First-principles data

Q: What does r²SCAN give for TiNb$_{4}$C$_{2}$N$_{3}$ in No. 166 (remark: doubtful: it includes the strain energy of another functional's geometry)?
A: The E$_{f}$ is -1.07 eV atom⁻¹.